* orthorhombic ordered Ga<sub>0.5</sub>Al<sub>0.5</sub>Sb(100) [No. 31], d<sub>slab</sub> = 8.7 Å: DFT (PBEsol) calculated smallest direct gap 1.253 eV